Cd2Hg2ZnSe5 (Cm), +0.75% biaxial strain in the (001) plane / r2SCAN meta-GGA / lowest zone-center optical phonon frequency (negative if imaginary): 21.04 cm⁻¹
TiAgF6 (P-1), (001)-plane biaxial strain: +0.5% / DFT-LDA / largest atomic spin magnetic moment: 0.567 Bohr magnetons
Sr2HfSe4 (Pbam), in the unit cell of Sr2HfS4 / HSE06 hybrid DFT / computed E_gap: 1.55 eV
InGa3NAs3 (Pm), (010)-plane biaxial strain: +3% / DFT (PBEsol) / average volume per atom: 21.3 Å³/atom
Ge4SSeTe2 (R3m) / r2SCAN+rVV10+SOC / average volume per atom: 24.3 Å³/atom
Cu3Ni3Sn2 (Fmmm) / DFT-LDA / formation energy per atom: -0.04 eV per atom
Ga2At3 (I41/amd), +1.5% biaxial strain in the (110) plane, other dimensions held / r2SCAN meta-GGA / average nearest-neighbor distance: 3.380 Å / minimum first-shell distance around At: 3.362 Å / distance from At to its farthest first-shell neighbor: 3.532 Å
HgSn2ZnS4 (C2/m) / HSE06 hybrid DFT / computed Eg (direct): 1.659 eV / directional harmonic mean hole mass ⟨1/mh*⟩⁻¹: 0.332 m_e
ZrAgPdAu (Pmmm) / DFT (PBEsol) / incompressibility: 149 GPa
Y2Se2Te (Immm) / DFT (PBEsol) / formation energy per atom: -1.73 eV per atom
monoclinic Ga2O3 / B3PW91 / computed Eg (direct): 4.431 eV; vs expt.: smallest direct gap 4.9 eV (β, ARPES)
Ti2Pt2GeSi (P-4m2) / PBEsol+DMFT / largest long-lived d-shell local moment in the paramagnetic state: 0.042 Bohr magnetons / largest equal-time local magnetic moment of any d shell: 1.579 Bohr magnetons
ZrSn2Se6 (P-3m1) / HSE06+D3(BJ) / computed E_gap: 0.85 eV
CaSc2O4 (Fd-3m) / DD-r2SCANH+SOC / computed Eg (direct): 7.065 eV
BaInSiH (P3m1), in the unit cell of BaInGeH / HSE06 hybrid DFT / computed Eg (direct): 1.266 eV
TiPt2S2Se4 (P3m1), (0001)-plane biaxial strain: -0.5% / rVV10 / lowest zone-center optical phonon frequency (negative if imaginary): 26.44 cm⁻¹
HfZrRu2P2 (P-4m2) / DFT (PBEsol) / density of states within about 0.2 eV of the Fermi energy: 1.156 states/eV per atom / G_VRH: 47.96 GPa / Young's modulus (Voigt–Reuss–Hill average): 131.9 GPa / C11: 241.0 GPa / C12: 141.6 GPa / C13: 146.5 GPa
Hf3S4Te2 (P3m1) / r2SCAN meta-GGA (remark: doubtful: it includes the strain energy of another functional's geometry) / formation energy per atom: -1.52 eV per atom
Y4As3N (Pm-3m) / vdW-DF2 / G_VRH: 55.71 GPa / Young's modulus (Voigt–Reuss–Hill average): 134.6 GPa / highest Gamma-point phonon wavenumber of the calculated cell: 216.6 cm⁻¹ / ν_VRH: 0.208 / isotropic aggregate VP: 5.422 km/s / speed of sound (shear waves, polycrystal): 3.291 km/s
TaNbCN (Pmma) / PET-OMat-S (machine-learned potential) / formation energy per atom: -0.82 eV per atom
Sn6Si3Ge (R3m), -0.5% uniaxial strain along [11-20] / DFT-LDA / average volume per atom: 27.4 Å³/atom
YInSc2Te2 (P4mm), (001)-plane biaxial strain: -0.8% / r2SCAN meta-GGA / lowest zone-center optical phonon frequency (negative if imaginary): 31.64 cm⁻¹
Au2HgCl2Br2 (C2) / DFT-LDA (remark: doubtful: it includes the strain energy of another functional's geometry) / formation energy per atom: -0.37 eV per atom
CaF2-type NiSi2, (001)-plane biaxial strain: +2% / DFT (PBEsol) / room-temperature resistivity: 10.9 micro-ohm cm; vs expt.: unstrained NiSi2 (Fm-3m): resistivity 50 μΩ cm